First-principles data

1. monoclinic zirconia, Mn substitutional on Zr, net spin 4 μB at charge +1 and 3 μB at charge 0: DD-r2SCAN (remark: the spin is unsure; such values missed their lab check) vertical emission energy for recombination of a conduction band electron with the defect in charge state +1 3.71 eV